Calculated properties

compound  space group  functional  ε_2 at 3 eV excluding the intraband (Drude) term  ε_2 at 5 eV excluding the intraband (Drude) term
BaYCo4P4  P4/mmm, No. 123  r²SCAN  7.4  9.7